GaAl2N3 [I4/mmm]
functional: revTPSS
electron band mass: 0.46 m0

rorisite (CaFCl) [P4/nmm], +1.5% biaxial strain in the (001) plane
functional: r²SCAN
electron band mass: 0.65 m0

Al2GaScN4 [#99]
functional: GGA-PBEsol
remark: doubtful
electron band mass: 0.21 m0

Al2ScYN4 [#99]
functional: SCAN
remark: doubtful
electron band mass: 0.29 m0

CuAu-ordered AlGaN2
functional: LAK
electron band mass: 0.27 m0

LiNbO2 (lithium niobite) [#194], at a pressure of 16 GPa
functional: r²SCAN
electron band mass: 1.42 m0

rocksalt caesium fluoride [#225], at a pressure of 6 GPa
functional: r²SCAN
electron band mass: 0.54 m0

ZnBeSe2 [#160], under biaxial strain of +1.5% in the (0001) plane
functional: GGA-PBE
electron band mass: 0.16 m0

GaBPSb [#156], (0001) biaxial strain, ε∥ = +3%, ε⊥ = 0
functional: GGA-PBEsol
electron band mass: 0.27 m0

Mg2CaAs2 [#164]
functional: GGA-PBEsol
electron band mass: 0.36 m0

sphalerite-type cadmium(II) telluride
functional: r²SCAN
electron band mass: 0.09 m0
experiment: electron mass = 0.11 m_e (density-of-states)

CsAu (caesium auride) [#221], under biaxial strain of -2.4% in the (110) plane
functional: TASK
remark: doubtful
electron band mass: 0.27 m0